CaSc2Mg (P4mm) by r2SCAN → width of hyperbolic range 0.00 eV, mean interband ε2 from 800 to 2500 nm 33
ZrRhIn2 (Cmcm) by r2SCAN → width of hyperbolic range 0.00 eV, mean interband ε2 from 800 to 2500 nm 37
Ba4PI3 (Cmmm) by r2SCAN+rVV10 → width of hyperbolic range 0.00 eV, mean interband ε2 from 800 to 2500 nm 5.4
LaCuAl (C2/m) by r2SCAN → width of hyperbolic range 0.00 eV, mean interband ε2 from 800 to 2500 nm 35
Y5RuAg2 (Pbam) by r2SCAN → width of hyperbolic range 0.00 eV, mean interband ε2 from 800 to 2500 nm 33
CdBiSb (P1) by r2SCAN+rVV10 → width of hyperbolic range 0.00 eV, mean interband ε2 from 800 to 2500 nm 71
Sr2AgIn4Ga3 (P-4m2) by r2SCAN → width of hyperbolic range 0.00 eV, mean interband ε2 from 800 to 2500 nm 28
Zr4NbN4 (I4/m) by r2SCAN → width of hyperbolic range 0.00 eV, mean interband ε2 from 800 to 2500 nm 44